DFT results

r2SCAN+D4 run on Ba2SrCaS4 (No. 10), P_S center (next to 3 Ba, 1 Ca and 2 Sr), 1 in 16 finished: net spin moment of the cell = 1 μB, largest spin moment on one atom = 0.636 μB